According to hybrid DFT (HSE06), the (001) surface of YCu4P2 in P42/mnm (9.4 Å film) (remark: doubtful: it includes the strain energy of another functional's geometry) has a γ_surf of 1.28 J/m2.
At the EAM (force field) level, a (100)-oriented surface of Mg₄AgCu in I422 (9.7 Å thick) shows a γ_surf of 0.57 J/m2.
According to hybrid DFT (HSE06), a (001)-oriented surface of CuIrS₂ in C2/m (12.2 Å thick) has a γ_surf of 0.87 J/m2.
According to r2SCAN+SOC, a (110)-oriented surface of Hf₂AgCu in P4mm (11.7 Å thick) (remark: doubtful: it includes the strain energy of another functional's geometry) has a γ_surf of 1.84 J/m2.
According to DFT-PBEsol, a (100)-oriented surface of BaIrRhSi₂ in I4̄m2 (6.1 Å thick) has a γ_surf of 1.51 J/m2.
According to DFT-PBEsol, the (100) surface of Mg2Ga2Al3 in C2/m (14.2 Å film) has a γ_surf of 0.82 J/m2.
According to N12, a (110)-oriented surface of B2 YbIr (9.3 Å thick) (remark: doubtful: this method may have relaxed the cell to another structure than the given one) has a γ_surf of 1.32 J/m2.
At the DFT-PBEsol level, a (110)-oriented surface of Ti₂NbSn in Ama2 (8.5 Å thick) shows a γ_surf of 1.90 J/m2.
At the hybrid DFT (HSE06) level, a (112̄0)-oriented surface of Cs₃K₂AuAs₂ in R3̄m (11.9 Å thick) (remark: doubtful: it includes the strain energy of another functional's geometry) shows a γ_surf of 0.27 J/m2.
At the DFT-PBEsol level, a (112̄0)-oriented surface of dihafnium sulfide (Hf₂S) in P6₃/mmc (6.7 Å thick) shows a γ_surf of 2.02 J/m2.
According to DFT-PBEsol, a (010)-oriented surface of strontium peroxide (SrO₂) in C2/c (7.6 Å thick) has a γ_surf of 0.97 J/m2.
According to hybrid DFT (HSE06), the (010) surface of Nb2Co3Ag in Ama2 (4.1 Å film) (remark: doubtful: it includes the strain energy of another functional's geometry) has a γ_surf of 0.76 J/m2.
At the DFT (r2SCAN) level, the (100) surface of ScMnPt2 in I4/mmm (8.2 Å film) shows a γ_surf of 1.66 J/m2.
At the DFT-PBEsol level, a (001)-oriented surface of Mg₅In₆Al in Immm (13.6 Å thick) shows a γ_surf of 0.65 J/m2.
At the CHGNet 0.3.0 (machine-learned potential) level, a (110)-oriented surface of strontium pyrovanadate (Sr₂V₂O₇) in C2/m (5.9 Å thick) shows a γ_surf of 0.45 J/m2.
At the MACE-MPA-0 (machine-learned potential) level, a (101̄1)-oriented surface of CoPd in R3̄m (9.1 Å thick) shows a γ_surf of 1.52 J/m2.
According to r2SCAN+SOC, a (010)-oriented surface of Sr₂NiGe₂ in C2/m (8.6 Å thick) (remark: doubtful: it includes the strain energy of another functional's geometry) has a γ_surf of 0.90 J/m2.
According to PET-OMAD-S+D3(BJ) (machine-learned potential), a (100)-oriented surface of NaAg₂Cl₃ in I4/mmm (5.8 Å thick) has a γ_surf of 0.62 J/m2.
At the DFT (r2SCAN) level, a (101̄1)-oriented surface of Nb₂Co₃Zn₂ in R3̄m (10.7 Å thick) shows a γ_surf of 2.34 J/m2.
According to DFT (r2SCAN), a (001)-oriented surface of SrAg₂GeS₄ in I222 (7.6 Å thick) has a γ_surf of 0.36 J/m2.
At the hybrid DFT (HSE06) level, a (110)-oriented surface of chalcopyrite InGaSb₂ (6.7 Å thick) shows a γ_surf of 0.49 J/m2.
At the hybrid DFT (HSE06) level, a (110)-oriented surface of Au₄Ag₃Sn₂ in C2/m (7.7 Å thick) (remark: doubtful: it includes the strain energy of another functional's geometry) shows a γ_surf of 0.71 J/m2.
According to DFT (r2SCAN), the (110) surface of MnFe2Ni3 in Amm2 (3.7 Å film) has a γ_surf of 2.31 J/m2.
At the PET-MAD-S 1.6 (machine-learned potential) level, a (112̄0)-oriented surface of Au₂Cu₂Sn₃Bi in P3m1 (6.4 Å thick) shows a γ_surf of 0.74 J/m2.
According to vdW-DF-cx, a (010)-oriented surface of Rh₂B in Pnma (5.7 Å thick) (remark: doubtful: it includes the strain energy of another functional's geometry) has a γ_surf of 2.50 J/m2.
According to DFT (r2SCAN), a (311)-oriented surface of L12 TiIr₃ (3.5 Å thick) has a γ_surf of 3.18 J/m2.
According to mBEEF, a (112̄0)-oriented surface of Li₄ZnN₂ in R3̄m (7.2 Å thick) (remark: doubtful: it includes the strain energy of another functional's geometry) has a γ_surf of 0.81 J/m2.
At the DFT (r2SCAN) level, a (100)-oriented surface of HfWO₄ in Cmmm (13.5 Å thick) shows a γ_surf of 0.91 J/m2.
According to hybrid DFT (HSE06), a (101̄0)-oriented surface of PtAgBi₂ in P3̄m1 (11.5 Å thick) (remark: doubtful: it includes the strain energy of another functional's geometry) has a γ_surf of 0.60 J/m2.
At the HSEsol level, a (0001)-oriented surface of Co₄Ni₃ in P6₃/m (9.9 Å thick) (remark: doubtful: it includes the strain energy of another functional's geometry) shows a γ_surf of 1.90 J/m2.
At the DFT (r2SCAN) level, the (110) surface of BeSnSb2 in I-42d (19.2 Å film) shows a γ_surf of 0.70 J/m2.
At the HISS level, a (010)-oriented surface of Ru₂AgCu₃ in Amm2 (6.3 Å thick) (remark: doubtful: it includes the strain energy of another functional's geometry) shows a γ_surf of 1.46 J/m2.